Computed values

Formula  Space group  Case  Method  Remark  Formation energy [eV]
tetragonal La₂Pt₃InGe₄  P4̄m2  neutral antisite La on the Pt sublattice (La_Pt) (4-fold site), 30 atoms per supercell, pure elements as reference  SG4  doubtful: it includes the strain energy of another functional's geometry  1.74
AgNCO  R-3  neutral C vacancy, 24-atom cell, from the pure elements  vdW-DF-cx  -  0.25
Nb2WSi3C6  P3m1  neutral Nb-on-W antisite, 48-atom cell, from the pure elements  HSE06  doubtful: it includes the strain energy of another functional's geometry  -1.39
triclinic K₂SnSeTe  P1̄  neutral K-site vacancy (V_K) (6-fold site), 30 atoms per supercell, pure elements as reference  rev-vdW-DF2  -  2.35
cubic aluminum niobate  F4̄3m  neutral Al-site vacancy (V_Al), 24 atoms per supercell, pure elements as reference  PET-OMat-S (machine-learned potential)  -  14.01
monoclinic In₂STe₂  Cm  neutral antisite S on the Te sublattice (S_Te), 35 atoms per supercell, pure elements as reference  r2SCAN+D4  doubtful: it includes the strain energy of another functional's geometry  -0.42
rhombohedral Ga₃Al₅P₇As  R3m  neutral Ga self-interstitial (Gaᵢ), 48 atoms per supercell, pure elements as reference  PBEsol  -  2.92
orthorhombic ordered Sn₀.₃₇₅Ge₀.₂₅Si₀.₃₇₅  Pmm2  neutral antisite Si on the Sn sublattice (Si_Sn) (site 2 of 3), 32 atoms per supercell, pure elements as reference  HSE06  doubtful: it includes the strain energy of another functional's geometry  -0.04